Simulation summary

We ran PBEsol on Ca2AsP3N8 [P1] and found that its calculated VBM–CBM gap is 3.00 eV.
When Hg4ZnS4Te [Imm2] (lattice fixed to that of Cd4ZnS4Te) is calculated with HSE06, the calculated VBM–CBM gap is 0.21 eV.
When Ga7P5Sb2 [R3m] is calculated with HSE06, the calculated VBM–CBM gap is 0.52 eV.
When PtNO2F6 [Cmmm] (at 2 GPa) is calculated with LDA, the calculated VBM–CBM gap is 0.00 eV.
We ran r2SCAN+rVV10 on MgTe [R3m] and found that its calculated VBM–CBM gap is 3.13 eV. In the lab, MgTe (phase not stated) shows a band gap of 3.6 eV.
When KBaBO3 [C2/m] is calculated with r²SCAN, the calculated VBM–CBM gap is 4.09 eV.
We ran PBEsol on LaCN2F [Cmcm] and found that its calculated VBM–CBM gap is 2.59 eV.
When tetragonal PbTiO3 (uniaxially strained by -2% along [100]) is calculated with r²SCAN, the calculated VBM–CBM gap is 2.17 eV.
When In2Al5As4P3 [R3m] is calculated with PBE0+SOC, the calculated VBM–CBM gap is 2.13 eV.
We ran r2SCAN-L on La2NiP2 [I4/mmm] and found that its calculated VBM–CBM gap is 0.00 eV.
We ran DD-r2SCANH on ZrMo2O8 [C2/m] ([100], [010] shear strain component = +3.38%) and found that its calculated VBM–CBM gap is 5.35 eV.
When KLaTe2 [R-3m] is calculated with DD-RSH-CAM, the calculated VBM–CBM gap is 2.61 eV.